Computed values

AM05 gives a neutral germanium-on-hafnium antisite defect in Hf2NbGe (P4/mmm) (32-atom cell, μi = μi(pure element)) (remark: doubtful: it includes the strain energy of another functional's geometry) a defect formation enthalpy ΔHf of 0.86 eV.
PET-OMat-S (machine-learned potential) gives a neutral missing rhodium atom in RhNiZn2 (Fm-3m) (32-atom cell, μi = μi(pure element)) a defect formation enthalpy ΔHf of 0.92 eV.
MS-B86bl gives a neutral sulfur-on-tellurium antisite defect (site 1 of 4) in Pb5SnS2Te4 (Pm) (24-atom cell, μi = μi(pure element)) (remark: doubtful: it includes the strain energy of another functional's geometry) a defect formation enthalpy ΔHf of 0.01 eV.
r²SCAN gives a neutral arsenic-on-copper antisite defect (site 1 of 3) in Ca2Cu4GeAs3 (P-4m2) (30-atom cell, μi = μi(pure element)) a defect formation enthalpy ΔHf of 2.13 eV.
PET-OMAD-S (machine-learned potential) gives a neutral Te-on-S antisite (site 3 of 7) in Ta2W2S7Te (P3m1) (36-atom cell, from the pure elements) (remark: doubtful: it includes the strain energy of another functional's geometry) a defect formation enthalpy ΔHf of 1.06 eV.
PBEsol gives a neutral missing lanthanum atom in lanthanum yttriate (LaYO3) (P-6m2) (30-atom cell, μi = μi(pure element)) a defect formation enthalpy ΔHf of 10.53 eV.
PBEsol gives a neutral arsenic interstitial in Ga5As4Sb (I-4) (40-atom cell, μi = μi(pure element)) a defect formation enthalpy ΔHf of 2.93 eV.
r²SCAN gives a neutral missing platinum atom in LaPtCu4 (F-43m) (24-atom cell, μi = μi(pure element)) a defect formation enthalpy ΔHf of 2.04 eV.